compound	space group	case	method	remark	theoretical bandgap [eV]
monoclinic CH6N4O4	P21/c	under 2 GPa	PBEsol+D3	-	1.55
orthorhombic HfAlGe	Cmcm	-	rMS-RPBEl	-	0.00
monoclinic Ti3NbAl8	Cm	[010] axis strained by +2%, remaining dimensions unchanged	DFT (PBEsol)	-	0.00
brownmillerite Sr2In2O5	-	-1.5% uniaxial deformation along [010]	mBJ	-	2.74
triclinic LiCuGeSe3	P1	-	DFT (r2SCAN)	-	0.45
Sn3Si2GeN8	Cm	at 5 GPa	DD-RSH-CAM	-	2.93
Pb4CdSnS6	P2/m	-	HSE12s	-	0.26
orthorhombic NiCo3Si8	Cmmm	-	DFT (LDA)	-	0.00
monoclinic K2HgSe2	C2/m	-	hybrid DFT (HSE06)	-	2.49
RbFeGaF6	P312	+2.4% shear strain between [0001] and [1-100]	hybrid DFT (HSE06)	doubtful: the cells may differ in a second way, such as a distortion that only some of them made, so their differences needn't come from the stated change	3.56
monoclinic RbTlCu4Cl4I2	Pm	-	DFT (LDA)	-	2.08
tetragonal Zr4PtCu	I422	-	hybrid DFT (HSE06)	-	0.00
Hf2SnSe6	C2/m	+3.6% shear strain between [010] and [100]	B3PW91	-	1.25
V4Zn4Co	I4/mmm	-	DFT (LDA)	-	0.00
monoclinic CuInBr4	C2/m	-	PBE0	-	1.95
tetragonal ZrIr2Co	P4/mmm	ε_biax = -3.6% in the (100) plane	HISS+SOC	-	0.00